With DFT (PBEsol), we obtain for Sn6S2SeTe3 (C2/m) (remark: without LO-TO splitting) a maximum zone-center phonon frequency (no LO-TO splitting) of 153 cm⁻¹.

Calculations on ordered Hg0.5Zn0.5S0.5Se0.5 (Pm) with Stillinger-Weber (force field) (remark: without LO-TO splitting) yield a maximum zone-center phonon frequency (no LO-TO splitting) of 421 cm⁻¹.

Calculations on Y4N2S2Se (C2/m) with DFT (PBEsol) (remark: without LO-TO splitting) yield a maximum zone-center phonon frequency (no LO-TO splitting) of 646 cm⁻¹.

With DFT (PBEsol), we obtain for Mg4CuZn (I422) (remark: without LO-TO splitting) a maximum zone-center phonon frequency (no LO-TO splitting) of 262 cm⁻¹.

Calculations on Y6PSe3S2 (C2/m) with DFT (PBEsol) (remark: without LO-TO splitting) yield a maximum zone-center phonon frequency (no LO-TO splitting) of 339 cm⁻¹.

With DFT (PBEsol), we obtain for MgNbOsGa (F-43m) (remark: without LO-TO splitting) a maximum zone-center phonon frequency (no LO-TO splitting) of 332 cm⁻¹.

Calculations on BiAu3Mg2 (P4/mmm) with PET-OMat-S (machine-learned potential) (remark: without LO-TO splitting) yield a maximum zone-center phonon frequency (no LO-TO splitting) of 247 cm⁻¹.

Calculations on AlZn2Ba2 (C2/m) with DFT (PBEsol) (remark: without LO-TO splitting) yield a maximum zone-center phonon frequency (no LO-TO splitting) of 233 cm⁻¹.

With DFT (PBEsol), we obtain for Ru5Ir4 (I4/mmm) (remark: without LO-TO splitting) a maximum zone-center phonon frequency (no LO-TO splitting) of 239 cm⁻¹.

Calculations on Al2FeRu (Fm-3m) with PET-OMat-S (machine-learned potential) (remark: without LO-TO splitting) yield a maximum zone-center phonon frequency (no LO-TO splitting) of 325 cm⁻¹.

Calculations on Pt4Co (I4/m) with PET-OMat-S (machine-learned potential) (remark: without LO-TO splitting) yield a maximum zone-center phonon frequency (no LO-TO splitting) of 173 cm⁻¹.

With PET-OMat-S (machine-learned potential), we obtain for CuPdHf (I4mm) (remark: without LO-TO splitting) a maximum zone-center phonon frequency (no LO-TO splitting) of 186 cm⁻¹.

With DFT (PBEsol), we obtain for Ga6Au3Sr2 (P-62m) (remark: without LO-TO splitting) a maximum zone-center phonon frequency (no LO-TO splitting) of 227 cm⁻¹.

With DFT (PBEsol), we obtain for Ga2Ni2Sr (P4/nmm) (remark: without LO-TO splitting) a maximum zone-center phonon frequency (no LO-TO splitting) of 232 cm⁻¹.

Calculations on SrCF (C2/m) with DFT-LDA (remark: without LO-TO splitting) yield a maximum zone-center phonon frequency (no LO-TO splitting) of 1887 cm⁻¹.

Calculations on Cu2NbZr3 (P4/mmm) with PET-MAD-S 1.6 (machine-learned potential) (remark: without LO-TO splitting) yield a maximum zone-center phonon frequency (no LO-TO splitting) of 218 cm⁻¹.

With DFT (PBEsol), we obtain for PbLi2GeSe4 (I-42m) (remark: without LO-TO splitting) a maximum zone-center phonon frequency (no LO-TO splitting) of 370 cm⁻¹.

With PET-OMAD-S (machine-learned potential), we obtain for Al2Au4Sr3 (C2/m) (remark: without LO-TO splitting) a maximum zone-center phonon frequency (no LO-TO splitting) of 268 cm⁻¹.

With SevenNet-0 (machine-learned potential), we obtain for FePd2Cu (P4/mmm) (remark: doubtful: it relaxed to a cell whose proportions differ from the given one's by over 8%; without LO-TO splitting) a maximum zone-center phonon frequency (no LO-TO splitting) of 210 cm⁻¹.

With EAM (force field), we obtain for WTa8 (I4/mmm) (remark: without LO-TO splitting) a maximum zone-center phonon frequency (no LO-TO splitting) of 160 cm⁻¹.

With PET-OMat-S (machine-learned potential), we obtain for InCuRhNb (F-43m) (remark: without LO-TO splitting) a maximum zone-center phonon frequency (no LO-TO splitting) of 178 cm⁻¹.

With PET-OMat-S+D3(BJ) (machine-learned potential), we obtain for Hf2Pt2S3Se5 (Cm) (remark: without LO-TO splitting) a maximum zone-center phonon frequency (no LO-TO splitting) of 380 cm⁻¹.

Calculations on Ni3Fr2Te4 (Fmmm) with PET-MAD-S 1.6 (machine-learned potential) (remark: without LO-TO splitting) yield a maximum zone-center phonon frequency (no LO-TO splitting) of 241 cm⁻¹.

Calculations on Pt5Ru3 (P4/mmm) with DFT (PBEsol) (remark: without LO-TO splitting) yield a maximum zone-center phonon frequency (no LO-TO splitting) of 221 cm⁻¹.

Calculations on Al2CuAg3 (P4mm) with PET-OMAD-S (machine-learned potential) (remark: without LO-TO splitting) yield a maximum zone-center phonon frequency (no LO-TO splitting) of 259 cm⁻¹.

Calculations on Mg3Ca4 (R-3) with MEAM (force field) (remark: without LO-TO splitting) yield a maximum zone-center phonon frequency (no LO-TO splitting) of 235 cm⁻¹.

Calculations on Ti2MoAu (Fm-3m) with EAM (force field) (remark: without LO-TO splitting) yield a maximum zone-center phonon frequency (no LO-TO splitting) of 210 cm⁻¹.

With SevenNet-l3i5 (machine-learned potential), we obtain for ordered Ga0.2Al0.8P0.4Sb0.6 (Cm) (remark: without LO-TO splitting) a maximum zone-center phonon frequency (no LO-TO splitting) of 366 cm⁻¹.

Calculations on MgY3Ir2 (P4/mmm) with DFT (PBEsol) (remark: without LO-TO splitting) yield a maximum zone-center phonon frequency (no LO-TO splitting) of 238 cm⁻¹.

With DFT (PBEsol), we obtain for MoNb2Hf (P4/mmm) (remark: without LO-TO splitting) a maximum zone-center phonon frequency (no LO-TO splitting) of 230 cm⁻¹.

Calculations on Sn2YMg (I4/mmm) with DFT (PBEsol) (remark: without LO-TO splitting) yield a maximum zone-center phonon frequency (no LO-TO splitting) of 231 cm⁻¹.

Calculations on Sr3As2 (P-3m1) with PET-OMat-S (machine-learned potential) (remark: doubtful: it relaxed to a cell whose proportions differ from the given one's by over 8%; without LO-TO splitting) yield a maximum zone-center phonon frequency (no LO-TO splitting) of 159 cm⁻¹.